SrCoZn6 (P4/mmm, #123) | PBEsol | transverse speed of sound in a polycrystal 1.488 km/s | elastic Debye temperature 193.5 K